Simulation summary

crystal & method & log10 of the apparent Sieverts' law constant in mol/(m³ Pa^0.5) \\
\hline
H in Pd (10 ppm vacancies, 125°C) & PBE with harmonic solubility and trapping & 2.05 \\
H in Rh (c_Pd = 100 ppm, T = 180 °C) & PBE with harmonic solubility and trapping & -2.83 \\